We ran r²SCAN on Na₂LiCa₆N₃Se₃ (C2/m) and found that its average distance between Li and its 2 nearest neighbours is 1.979 angstrom and its average distance between Na and its 2 nearest neighbours is 2.305 angstrom.